Formula, Space group, Case, Theory, E_vac − E_VBM [eV]
ordered Cd₀.₆Zn₀.₄S (100) surface, Imm2, 4.0 Å thick, HSE06 hybrid DFT, 6.65
Ag2 Ge1 S1 Se2 (010) surface, Cmc2₁, 3.6 Å thick, r2SCAN+rVV10, 5.45
Br1 Sb1 Sr2 (101) surface, I4₁/amd, 11.6 Å thick, HSE06 hybrid DFT, 3.33
Mg1 P1 Se3, -, "sulfur-on-selenium substitution in a sheet, 1 out of 24", rev-vdW-DF2, 6.12
Ge1 I3 In1 (110) surface, Cmcm, 12.4 Å thick, vdW-DF3-opt1, 5.79
As1 Ga1 In1 Sb1 (110) surface, P222₁, 8.6 Å thick, PBEsol+D3(BJ), 4.66
Cl4 Cs2 O2 Pu1 (001) surface, C2/m, 17.7 Å thick, DFT (PBEsol), 5.60
Sc2Te3, R-3, "(11-20) surface, 14.1 Å film", HSE06 hybrid DFT, 5.93
ordered Hg₀.₂₅Zn₀.₇₅Se (11-20) surface, P3m1, 6.1 Å thick, optB88-vdW, 6.02
perovskite BiInO₃ (100) surface, Pna2₁, 8.9 Å thick, DFT (PBEsol), 5.99
Hg3ZnTe4, I-42m, "(100) surface, 16.0 Å film", r2SCAN+D3(BJ)-ATM, 5.30
potassium manganese hydride K₂MnH₆, Fm-3m, "(110) face, 11.4 Å thick", MS0, 6.16
As1 Ga1 In4 P4 (100) surface, Imm2, 8.2 Å thick, DFT-LDA, 5.21
cesium rubidium calcium chloride CsRbCaCl₄, -, "film with its surfaces parallel to the (100) planes, with a thickness of about 8 Å", HSEsol, 6.87
Br1 Cl5 Pt1 Tl2 (100) surface, I4mm, 6.9 Å thick, DFT (PBEsol), 6.75
magnesium telluride MgTe₂, Pnnm, "(010) face, 10.6 Å thick", HISS+SOC, 5.36